| formula | case | theory | remark | Zn 2p binding energy relative to the average for zinc in the defect-free film [eV] |
|---|---|---|---|---|
| amorphous InGaZnO4 (cooled at 270 K/ps) | Zn atom (neighbours O at 1.98, 2.07, 2.12 and 2.17 Å; H at 1.73 Å; nearest metal Zn at 2.78 Å; 1.73 Å from the defect) at interstitial H (charge -1; as H on metal; nearest metals Zn at 1.7 Å, In at 1.9 Å, Zn at 2.6 Å, Ga at 2.8 Å and Ga at 3.0 Å) | r2SCAN ΔSCF | not checked against measurements; a learned potential made the glass; usually not the lowest form at this charge; without the cell's charged background, about 0.2 eV higher per unit of positive charge | 0.19 |